{"compound": "reaction MoCp(CO)2(NO)* → MoCp(CO)(NO)* + CO* on Mo(110) precovered with 1.7 (Cp) per nm²", "system": "1.75 nm² cell", "method": "rev-vdW-DF2", "remark": "this method missed its lab check on clean surfaces' barriers", "E_TS relative to the gas-phase reactant [eV]": -5.81}
{"compound": "the reaction Rh(acac)(cod)* → Rh(CH3C(O)CHC(CH2)O)(cod)* + H* on Rh(111) precovered with 0.6 acac per nm²", "system": "1.57 nm² cell, acac: acetylacetonate, cod: 1,5-cyclooctadiene", "method": "RPBE//rev-vdW-DF2", "remark": "any barrier to entering the layer is left out", "E_TS relative to the gas-phase reactant [eV]": 1.24}
{"compound": "dissociation of adsorbed CH3OH into adsorbed CH3O and H on Ru(0001) at an EtCp precoverage of 1.9 nm⁻²", "system": "1.59 nm² cell", "method": "rev-vdW-DF2", "remark": "this method missed its lab check on clean surfaces' barriers; any barrier to entering the layer is left out", "E_TS relative to the gas-phase reactant [eV]": 0.05}